Simulation summary

* missing O atom with Cl added, near the boundary of amorphous SiO2 on amorphous InGaZnO4 (model 2), at a depth of 5.7 Å in amorphous SiO2 from interface 1: HSE06 (remark: one site in one model) net spin moment (charge state 0) 1 μB, length of the Cl atom's shortest bond, to Si (charge state 0) 2.014 Å, intrinsic atomic orbital (IAO) charge of the Cl atom (charge state 0) -0.27 e, largest Hirshfeld spin of one atom, on Si (charge state 0) 0.66 μB